Calculated properties

compound	case	theory	remark	transition-state energy (relative to the separated reactants) [eV]	activation barrier (from the adsorbed state) [eV]	shift of the transition-state energy by the inhibitor (inhibited less uninhibited surface, each at its best site) [eV]	reaction energy (from the separated reactants to the separated products) [eV]
amorphous SiO2 with 4.1 OH per 100 Å² of surface	reaction O-H* + Ta(NMe2)5 → O-Ta(NMe2)4* + HNMe2 (Ta(NMe2)5 = pentakis(dimethylamido)tantalum) at a full inhibitor layer of acetic acid (bound by AcOH + OH* → C2H3O2* + H2O; 3.4 per nm²), 1.45 nm² periodic slab model	HSE06-D3(BJ)//r2SCAN+rVV10	not checked against measurements; one patch of a glass that a learned potential made; the slab has a lower form	0.94	1.64	2.19	-0.03